{"compound": "zincblende SiC", "system": "Ni substitutional on Si (Ni_Si), 3C polytype, charge 0, spin 1, about Cs symmetry, nucleus: Ni with 4 C at 1.95 to 1.96 Å, part of the defect and with the most spin", "method": "PBEsol on HSE06 geometries", "remark": "transition-metal guests' couplings missed their lab check; the orbital term is left out, and may be large", "⁶¹Ni anisotropic hyperfine interaction constant b (A_∥ = a + 2b) [MHz]": 20.1}
{"compound": "rutile SnO₂", "space_group": "P4₂/mnm, tetragonal", "system": "Ni substitutional on Sn (Ni_Sn), charge -1, spin 3/2, about D2h symmetry, nucleus: Ni with 6 O at 2.00 to 2.03 Å, part of the defect and with the most spin", "method": "PBEsol on HSE06 geometries", "remark": "transition-metal guests' couplings missed their lab check; the ground state is unsure; the orbital term is left out, and may be large", "⁶¹Ni anisotropic hyperfine interaction constant b (A_∥ = a + 2b) [MHz]": 13.3}